First-principles data

Q: What does r²SCAN+D3(BJ) give for GeSbSe3 (R-3)?
A: The effective mass of electrons is 0.13 m0.

Task: estimate the DFT (PBEsol) result for LaCuTe2 (Pmma).
Answer: mean atomic volume 31.3 Å³ per atom